Calculations on gaseous Zr(OH)4 (name: tetrahydroxozirconium) with ωB97X-D3(BJ) yield an energy of zero-point vibrations of 1.303 eV.
Calculations on gaseous 1-C6H12⁺ (doublet, cation of: 1-hexene) with ωB97X-D3(BJ) yield an energy of zero-point vibrations of 4.483 eV.
Calculations on gaseous WOCl4(OH2) (name: aquatetrachlorooxotungsten) with ωB97X-D3(BJ) yield an energy of zero-point vibrations of 0.934 eV.
With ωB97X-D3(BJ), we obtain for gaseous MoClBr4⁻ (triplet, anion of: tetrabromochloromolybdenum) an energy of zero-point vibrations of 0.130 eV, an ω<sub>min</sub> (harmonic) of 47 cm⁻¹ and a highest harmonic vibrational frequency of 412 cm⁻¹.
With ωB97X-D3(BJ), we obtain for gaseous SiH(OMe)⁻ (doublet, anion of: hydrido(methoxo)silicon) an energy of zero-point vibrations of 1.289 eV, an ω<sub>min</sub> (harmonic) of 82 cm⁻¹ and a highest harmonic vibrational frequency of 3018 cm⁻¹.
Calculations on gaseous SiFCl3⁺ (doublet, cation of: trichlorofluorosilane) with ωB97X-D3(BJ) yield an energy of zero-point vibrations of 0.229 eV, an ω<sub>min</sub> (harmonic) of 133 cm⁻¹ and a highest harmonic vibrational frequency of 1035 cm⁻¹.
Calculations on gaseous Ru(Me-amd)(CO)2⁻ (singlet, anion of: dicarbonyl(N,N'-dimethylacetamidinato)ruthenium) with ωB97X-D3(BJ) yield an energy of zero-point vibrations of 4.029 eV.
Calculations on gaseous SeH(NMe2)⁺ (doublet, cation of: (dimethylamido)hydridoselenium) with ωB97X-D3(BJ) yield an energy of zero-point vibrations of 2.467 eV.
With ωB97X-D3(BJ), we obtain for gaseous MoSF3 (name: trifluorosulfidomolybdenum) an energy of zero-point vibrations of 0.216 eV, an ω<sub>min</sub> (harmonic) of 105 cm⁻¹ and a highest harmonic vibrational frequency of 705 cm⁻¹.
Calculations on gaseous Rh(PMe3) (name: (trimethylphosphine)rhodium) with ωB97X-D3(BJ) yield an energy of zero-point vibrations of 3.138 eV.
Calculations on gaseous SnHBr3⁻ (doublet, anion of: tribromohydridotin) with ωB97X-D3(BJ) yield an energy of zero-point vibrations of 0.229 eV, an ω<sub>min</sub> (harmonic) of 17 cm⁻¹ and a highest harmonic vibrational frequency of 1842 cm⁻¹.
Calculations on gaseous MoBr2⁺ (quartet, cation of: molybdenum dibromide) with ωB97X-D3(BJ) yield an energy of zero-point vibrations of 0.047 eV.
With ωB97X-D3(BJ), we obtain for gaseous InMe2(nPr)⁺ (doublet, cation of: dimethyl(propyl)indium) an energy of zero-point vibrations of 4.455 eV.
Calculations on gaseous SnH2(NMe2)2⁺ (doublet, cation of: bis(dimethylamido)dihydridotin) with ωB97X-D3(BJ) yield an energy of zero-point vibrations of 4.820 eV.
With ωB97X-D3(BJ), we obtain for gaseous NiCpH⁻ (doublet, anion of: (cyclopentadienyl)hydridonickel) an energy of zero-point vibrations of 2.364 eV.
Calculations on gaseous TaCl5 (name: tantalum pentachloride) with ωB97X-D3(BJ) yield an energy of zero-point vibrations of 0.183 eV, an ω<sub>min</sub> (harmonic) of 62 cm⁻¹ and a highest harmonic vibrational frequency of 425 cm⁻¹.